Simulation summary

We ran r2SCAN on InCuHf₄N₂ (space group P6̄m2, #187) and found that its volume-normalized absorption cross section of a small nanosphere in water (400–700 nm) is 16 μm²/μm³ and its volume-normalized absorption cross section of a small nanosphere in water (700–1350 nm) is 4.1 μm²/μm³.
When Al₂FeMn (space group Pmmm, #47) is calculated with r2SCAN, the enthalpy of formation is -0.26 eV atom⁻¹.
We ran r2SCAN on AlGa₂Co (space group Cmcm, #63) and found that its mean imaginary dielectric constant ε₂ due to interband transitions at wavelengths of 800 to 2500 nm is 29.
We ran r2SCAN on Pd₂Ca₆O (space group P2₁/c, #14) and found that its (ρλ)_max (worst transport axis) is 55.1 ×10⁻¹⁶ Ω m².
We ran r2SCAN on Pd₃CaSb₂ (space group C2/m, #12) and found that its plasma frequency is 3.83 eV, its square root of the mean-square Fermi velocity is 5.29 ×10⁵ m/s, its product of electrical resistivity ρ and carrier mean free path λ is 18.7 ×10⁻¹⁶ Ω m², its minimum unscreened plasma frequency is 2.95 eV, its largest intraband plasma frequency is 4.56 eV and its resistivity scaling figure of merit ρλ for the best axis is 12.8 ×10⁻¹⁶ Ω m².
We ran r2SCAN on Pd₃K₃P₂ (space group R3̄m, #166) and found that its avg. Bader vol. (K) is 20.8 Å3, its avg. Bader vol. (Pd) is 22.8 Å3 and its avg. Bader vol. (P) is 29.6 Å3.
When Sn₆Mn₆Zr (space group P6/mmm, #191) is calculated with r2SCAN, the DOS at E_F with SOC is 0.75 per eV per atom.
When NiBaSi₃ (space group I4mm, #107) is calculated with r2SCAN, the unscreened free-electron (Drude) plasma energy is 4.56 eV, the minimum Drude plasma frequency over polarization directions is 3.29 eV, the energy of the lowest-lying plasmon is 13.72 eV, the solar absorptivity of the opaque material is 43 %, the visible transmittance T_vis at a film thickness of 10 nm is 25 % and the spectral width of the hyperbolic regime is 0.00 eV.
When CrSeS (space group P3̄m1, #164) is calculated with r2SCAN, the θ_CW is -1020 K.
When Al₂Cu₂PtPdTi₂ (space group P4̄m2, #115) is calculated with r2SCAN, the density of states at the Fermi level is 0.44 per eV per atom.
We ran r2SCAN on Al₃Mo₂V₄C₃ (space group C2/c, #15) and found that its mean imaginary dielectric constant ε₂ due to interband transitions at wavelengths of 800 to 2500 nm is 24.
We ran r2SCAN on Al₂CuAsSe₂ (space group I4̄m2, #119) and found that its electron effective mass for density of states calculations is 0.23 m0, its conduction-band effective DOS at room temperature is 2.8e+18 cm⁻³, its energy separation to the next conduction band is 0.88 eV, its hole effective mass is 0.89 m0, its m_dh* is 2.0 m0 and its effective DOS N_v (T = 300 K) is 7e+19 cm⁻³.